1. monoclinic hafnium dioxide in P2_1/c, substitutional osmium on the hafnium site, charge +1, spin 3/2, about C1 symmetry, nucleus: O with 1 Os at 1.94 Å and 2 Hf at 2.11 Å, 1.94 Å from the atom with the most spin: PBEsol on HSE06 geometries a_iso(¹⁷O) -2.29 MHz, ¹⁷O anisotropic hfi parameter (A∥ − a)/2 -4.10 MHz, oxygen-17 quadrupole coupling constant (QCC) -3.70 MHz, spin density integrated over the atom's Voronoi cell 0.126 electrons
2. alpha-aluminium oxide, substitutional nitrogen on the oxygen site paired with substitutional gallium on the aluminum site, charge 0, spin 1/2, about C1 symmetry, nucleus: O with 4 Al at 1.86 to 1.97 Å, 2.83 Å from the atom with the most spin: PBEsol on HSE06 geometries a_iso(¹⁷O) -2.17 MHz, ¹⁷O anisotropic hfi parameter (A∥ − a)/2 -3.13 MHz, oxygen-17 quadrupole coupling constant (QCC) 2.23 MHz, spin density integrated over the atom's Voronoi cell 0.017 electrons